Calculated properties

Compound & Symmetry & System & Method & Remark & Result \\
\hline
MgPt$_{5}$Sn & #123 & neutral Pt on the Mg site (PtMg), 28-site supercell & TM & - & density of states within about 0.4 eV of the Fermi level 0.704 states/eV per atom \\
NbPtCu$_{3}$Ni & #160 & - & DFT-r2SCAN & doubtful: the average over energy may be far from the value at the Fermi level itself, and can even change the other way & density of states within about 0.4 eV of the Fermi level 0.480 states/eV per atom \\
MgTiZn2 & P4/mmm & neutral Mg vacancy, 32-atom cell & DFT-r2SCAN & - & density of states within about 0.4 eV of the Fermi level 0.540 states/eV per atom \\
Ti$_{4}$W$_{4}$C$_{5}$ & #160 & O at the C position (OC) (site 2 of 3), 1 out of 10 & vdW-DF2 & - & density of states within about 0.4 eV of the Fermi level 0.581 states/eV per atom \\
V2W3N5 & P-6m2 & - & OFR2 & - & density of states within about 0.4 eV of the Fermi level 0.396 states/eV per atom \\
TaCuGe2 & P4/nmm & neutral B interstitial, 32-atom cell & DFT-r2SCAN & - & density of states within about 0.4 eV of the Fermi level 0.260 states/eV per atom \\
BaPd$_{3}$Ge & #74 & neutral missing Pd atom (VPd) (site 2 of 2), 30-site supercell & DFT-HSE06 & - & density of states within about 0.4 eV of the Fermi level 0.348 states/eV per atom \\
VMnFeCo & F-43m & neutral Fe vacancy, 32-atom cell & DFT-r2SCAN & doubtful & density of states within about 0.4 eV of the Fermi level 0.477 states/eV per atom; spin polarisation near the Fermi level -6.26 %; net spin moment of the cell 34.54 μB; largest spin moment on one atom 3.127 μB \\
Au$_{2}$Cu$_{3}$Zn$_{3}$ & #47 & - & DFT-PBEsol & - & density of states within about 0.4 eV of the Fermi level 0.283 states/eV per atom \\
In$_{3}$Bi$_{3}$Se$_{8}$ & #166 & - & DFT (LDA) & - & density of states within about 0.4 eV of the Fermi level 0.244 states/eV per atom \\
Ti$_{4}$AlC$_{2}$O & #38 & - & DFT-PBEsol & - & density of states within about 0.4 eV of the Fermi level 0.360 states/eV per atom \\
TaZn$_{2}$ & #194 & - & HSE12 & - & density of states within about 0.4 eV of the Fermi level 0.347 states/eV per atom \\